Al2Ga5Zn4 (100) (C2/m), slab thickness = 10.4 Å by DFT (LDA) → E_vac − EF 4.21 eV
Nb4GeSe8 (C2/m), sheet, 1 layer by r2SCAN+rVV10 → E_vac − EF 5.67 eV